Computed values

According to HISS, a V_O defect in the vicinity of the interface between HfO2/SiO2 and Si0.75Ge0.25(001) coherently strained to Si (2.2 Å into the amorphous SiO2 from interface 1, the upper (001) face of Si0.75Ge0.25 against SiO2, at a site bonded to 2 Si) (remark: one site in one model; shallow levels aren't counted) has a stable charge across the gap of Si0.75Ge0.25 of 0.00 e.
At the HSE level, a Si dangling bond (backed by three O) with B in place of the Si near the interface of SiO2 on Si0.75Ge0.25(110) strained to Si (4.3 Å deep in a-SiO2, measured from interface 2) (remark: one site in one model; shallow levels aren't counted) shows a stable charge across the gap of Si0.75Ge0.25 of 0.00 e.